Simulation summary

When a neutral nickel-on-germanium antisite defect (4-fold site) in Ca2Ni4CuGe3 [P-4m2, No. 115] (30-atom simulation cell, with respect to the elemental phases) is calculated with DFT-HSE06 (remark: doubtful: it includes the strain energy of another functional's geometry), the formation energy is 1.6 eV.